First-principles data

hybrid DFT (HSE06) predicts that a Se-site vacancy in Ga4SnSb2Se (I-42m) has an E(0/2+) - E_VBM of 0.03 eV, an E_CBM - E(0/2+) of 0.64 eV, an E(2-/0) - E_VBM of 0.54 eV and an E_CBM - E(2-/0) of 0.14 eV. DFT (r2SCAN) gives Mg2RhIr5B2 (P4/mbm) an asymmetry parameter of the electric field gradient at B of 0.27. HSE06+SOC gives holes in LuAlO3 (Imma) a 900 K Seebeck coefficient when doped to 1e+18 carriers per cubic centimeter of 794 μV K⁻¹, a 900 K Seebeck coefficient when doped to 1e+19 carriers per cubic centimeter of 596 μV K⁻¹, a 900 K Seebeck coefficient when doped to 1e+20 carriers per cubic centimeter of 400 μV K⁻¹ and a 900 K Seebeck coefficient when doped to 1e+21 carriers per cubic centimeter of 218 μV K⁻¹. r2SCAN+rVV10 gives Cs6TlTe4 (P63mc) an E_above_hull of 11 meV/atom, an E_coh per atom of 2.67 eV/atom, a density of 4.68 g/cm^3 and a heat of formation with spin-orbit effects included of -1.112 eV/atom. r2SCAN+rVV10 gives Pm-3m TaIr3(100) on P-43m Cu3TaS4(100) a dipole-induced potential shift at the interface of -0.05 eV. r2SCAN+SOC gives HfZr3Mn8 (R3m) an orbital moment per Hf atom for M ∥ [0.19 −0.19 1] of -0.016 μ_B. r2SCAN+rVV10 with HSE06 band edges predicts that Co (0001) on orthorhombic perovskite-structured LaInO3 (010) (remark: the interface didn't stay intact) has an n-SBH of 1.46 eV. r2SCAN+rVV10 predicts that the 197Au Mössbauer spectrum of Y6AuTe3S2 (C2/m) has a ΔEQ(Au) of -0.42 mm/s. hybrid DFT (HSE06) predicts that Ge on Mg's site in MgCdGe2As4 (I-4) has an E(+/2+) - E_VBM of 0.73 eV, an E_CBM - E(+/2+) of 0.38 eV, an E(0/+) - E_VBM of 0.86 eV and an E_CBM - E(0/+) of 0.25 eV. r2SCAN+rVV10 shifted to the HSE06 gap predicts that C16H8O3 (P-1) has a νd of 4.2. DFT (r2SCAN) predicts that the 197Au Mössbauer spectrum of La2AuZn3 (Pmm2) has a ΔEQ(Au) of 4.86 mm/s, a Vzz at the Au nucleus of 45.5 ×10²¹ V/m² and an asymmetry parameter of the electric field gradient at Au of 0.22. r2SCAN+SOC predicts that Mn2Pd6Au (Fmmm) has an orbital magnetic moment of manganese with spins along the a axis of 0.018 μ_B and an orbital moment μL of Mn for b-axis magnetisation of 0.013 μ_B. r2SCAN+rVV10 predicts that F-43m AlP(111)A on F-43m GaAs(111)B, fit 3 (remark: not checked against measurements) has a conduction band discontinuity ΔEc (positive if higher in AlP) of -0.18 eV. DFT (r2SCAN) predicts that ZnTi(SO4)3 (R3c) has a root-mean-square displacement of Zn along one axis at 0 K of 0.046 Å, a root-mean-square displacement of Ti along one axis at 0 K of 0.039 Å, a root-mean-square displacement of S along one axis at 0 K of 0.042 Å and a root-mean-square displacement of O along one axis at 0 K of 0.065 Å. DFT (r2SCAN) predicts that the 193Ir Mössbauer spectrum of Nb2Cr3Ir (P63/mmc) has a ΔEQ(Ir) of -1.96 mm/s, a Vzz at the Ir nucleus of -12.5 ×10²¹ V/m² and an asymmetry parameter of the electric field gradient at Ir of 0.30. DFT (r2SCAN) gives Pd9PtCu2 (P4/mmm) a mean Pt spin moment together with the spin it induces in its surroundings of 0.27 μ_B.